| Compound | Space group | Case | Theory | Remark | Result |
|---|---|---|---|---|---|
| a single Mo adatom on Mo(110) with Zn in a quarter of its top layer | - | - | r2SCAN+rVV10 | the added element's arrangement is assumed | adatom–Mo bond length (shortest) at the most stable site 2.37 Å; vertical distance above the outermost atom of the clean surface, at the minimum-energy site 1.58 Å; QTAIM (Bader) charge at the minimum-energy site -0.09 e; absolute Hirshfeld spin moment of the adatom at its most stable site 0.00 Bohr magnetons |
| CH₃NCCH₂ adsorbed on Si-terminated IrSi(011) (axes b < a < c) | - | - | rev-vdW-DF2 | this method missed its lab check | ΔE_ads (negative for stable adsorption) -2.64 eV; formation energy relative to CH₄(g), NH₃(g) and H₂(g) 2.46 eV |
| gas-phase reaction Si2Cl6 → SiCl4 + SiCl2 | - | - | RPBE//PBE0-D3(BJ) | not checked against measurements | ΔH_rxn at 298 K 106.7 kJ/mol |
| p(2×2)-reconstructed clean Si(100) with buckled dimers | - | one impact of a neutral 15 eV Ar atom, incidence: normal, aim offset: 0.1 Å from the highest Si, impact parameters: 0.10 Å (Si, top) and 1.82 Å (Si, 1.4 Å below top), slab: 0 K, depth origin: highest host atom (negative = above) | r2SCAN molecular dynamics | one trajectory, not a mean | distance of the incident particle from the nearest target atom 74.3 fs into the simulation 3.24 Å; distance of the incident particle from the nearest target atom 114.9 fs into the simulation 3.40 Å; distance of the incident particle from the nearest target atom 198.9 fs into the simulation 3.32 Å; distance of the incident particle from the nearest target atom 267.9 fs into the simulation 3.43 Å; distance of the incident particle from the nearest target atom 366.9 fs into the simulation 3.72 Å; distance of the incident particle from the nearest target atom 432.9 fs into the simulation 4.11 Å |
| LiTaO3 | R3c | LiNbO3-type structure, in biaxial tension in (10-10), equal strains in the plane, free along its normal | r²SCAN | - | stiffness of the softest long-wavelength acoustic mode at 4% biaxial strain 32.2 GPa |
| an O vacancy holding one H in amorphous In-Ga-Zn oxide (In:Ga:Zn = 1:2:1) | - | mean over sites | HSE06 (relaxed in HSE06) | a learned potential made the glass; not checked against measurements; the RPA puts such levels lower in energy; some of its traps are shallow in r2SCAN, and may ionise in a larger cell | (1-/1+) CTL below the CBM -0.52 eV; E_CBM − ε(+1/-1), with any energy-lowering hop made in each charge state -0.63 eV |
| complex of Mo(CH₃)F₄ with Al(CH₃)₂F formed when MoF₅ and Al(CH₃)₃ exchange ligands in the gas phase | - | multiplicity = 2 | r2SCAN-D4//ωB97X-D3(BJ) (ωB97X-V for some structures) | not checked against measurements | relative enthalpy at 298 K (vs. separated reactants) -232.8 kJ/mol |
| the aqueous cleavage of the Ge-H bond of GeH(GeH3)F-H (a cluster model of germanium) by F⁻ | - | 3 further explicit waters, etchant at 1 mol/L, associative path | ωB97M-V/SMD//B3LYP-D4 | this method missed its lab check; a lower path may exist; ωB97M-V's barriers for Ge and SiGe are far above those from measured etch rates | gas-phase electronic energy term in the Gibbs free energy barrier ΔG‡ at 25 °C 49.5 kJ/mol; continuum solvation contribution to the Gibbs energy of activation at 25 °C 54.0 kJ/mol; ZPE correction to the activation free energy at 25 °C 0.9 kJ/mol; thermal enthalpy contribution to ΔG‡ at 25 °C -2.8 kJ/mol; −TΔS‡ at 25 °C 61.5 kJ/mol |
| ZnO (hexagonal, P63mc) with 6.25% La occupancy on the Zn site (2.6×10²¹ cm⁻³) | - | neutral dopants in a periodic supercell, undoped r2SCAN lattice parameters, without SOC | TASK on r2SCAN geometries | the same calculation in HSE06 missed its lab check | computed bandgap shift upon doping, measured between the host-like band edges -0.084 eV |
| hexagonal Ru₂B₃ | P6₃/mmc | geometry optimized at the r²SCAN level | r2SCAN + Boltzmann transport with a constant mean free path | this method missed its lab check; a component's sign depends on the scattering that is assumed | weak-field ordinary Hall coefficient at 295 K with the magnetic field along the a axis 3.85 ×10⁻¹⁰ m³/C; low-field ordinary Hall coeff. (295 K, B ∥ c, n-type negative) -1.14 ×10⁻¹⁰ m³/C; ordinary ⟨RH⟩ (295 K, B → 0, orientation average) 2.19 ×10⁻¹⁰ m³/C |
| polar orthorhombic (Pca21) ZrO2 with N on 1.56% of the anion sites and F on 1.56% of the anion sites | - | stress-free Zr₃₂O₆₂NF cell, monodomain, 1 = long axis, 3 = polarization direction with fluorite as the nonpolar reference | r2SCAN+rVV10 | - | clamped-ion piezoelectric stress constant e33 0.64 C m⁻²; piezoelectric tensor component e33, internal-displacement contribution -2.14 C m⁻²; C33 (clamped-ion) 423 GPa |
| cubic zirconium nitride | Fm3̄m | Mn solute, element-rich limits at μi = μi(pure element) or where a vacancy formation energy reaches zero, other compounds neglected | PBEsol on r2SCAN geometries | not checked against measurements | equilibrium Ea for interstitial diffusion from the ground-state site, Zr-rich 3.89 eV; equilibrium Ea for interstitial diffusion from the ground-state site, N-rich 6.87 eV |
| amorphous ZrO₂ film on amorphous Al₂O₃ | - | O vacancy (charge +2; 3.1 Å into the amorphous ZrO2 from the interface; nearest its centre are Zr at 2.3 Å, O at 2.4 Å and Zr at 2.5 Å) in a stack | PBEsol on HSE06 geometries | atoms' shifts narrowly missed their lab check; one small model of the interface; includes a wider rearrangement of the stack | initial-state contribution to the defect-induced O 1s binding-energy shift of an atom 3.0 Å from the defect's center 0.16 eV; initial-state contribution to the defect-induced O 1s binding-energy shift of an atom 3.2 Å from the defect's center 0.30 eV; initial-state contribution to the defect-induced O 1s binding-energy shift ΔEB of an individual atom 3.3 Å from the defect center (algebraically 3rd highest of 3 distinct shifts at that distance) 0.21 eV; defect-induced O 1s BE shift without final-state effects (one atom 3.3 Å from the defect center, 2nd highest signed value of the 3 site types there) 0.29 eV; defect-induced O 1s XPS binding energy shift in the initial-state approximation for the one atom of the highest-valued of 3 types located 3.3 Å from the center of the defect 0.44 eV; initial-state O 1s core-electron binding energy shift (ΔCEBE) induced by the defect on one atom lying 3.6 Å from its centre, the lower in value of 2 classes at that radius 0.07 eV |
| gas-phase reaction Pt(acac)2 + AlH₃ → PtH(acac) + AlH₂(acac) | - | acac: acetylacetonate | ωB97X-D3(BJ) | - | reacting Pt-O bond length in reactant 1 1.99 Å; Mayer bond order in reactant 1 of the Pt–O bond involved in the reaction 1.21; Pt Hirshfeld charge (first reactant) 0.34 e; length of the reacting Al–H bond in the second reactant 1.59 Å; Mayer's bond order for the reacting aluminum-hydrogen bond in the second-listed reactant 0.95; q_Hirshfeld(Al) in reactant 2 0.49 e |
| gaseous CuCp⁻ | - | doublet, anion of: (cyclopentadienyl)copper | ωB97X-D3(BJ) | a structure keeps a stray imaginary mode | ZPE 2.206 eV |
| amorphous HfO2 with 6.7 OH per nm² | - | trimethylindium adsorbed, 1.19 nm² cell | transition-state theory on r2SCAN+rVV10 | not checked against measurements; one patch of a glass that a learned potential made | Arrhenius activation energy of molecular desorption at 250 °C 1.16 eV; lg(A/s⁻¹) for desorption of the undissociated molecule, T = 250 °C 18.3; log10 k_des (k_des in s⁻¹) for desorption of the intact molecule at 150 °C 4.5; log10 k_des (k_des in s⁻¹) for desorption of the intact molecule at 250 °C 7.1; log10 k_des (k_des in s⁻¹) for desorption of the intact molecule at 350 °C 8.9; log10 k_des (k_des in s⁻¹) for desorption of the intact molecule at 450 °C 10.2 |